Calculated properties

Formula, Symmetry, Method, E_f [eV/atom]
Hg3S4Tl2, C2/c, r²SCAN+rVV10, -0.3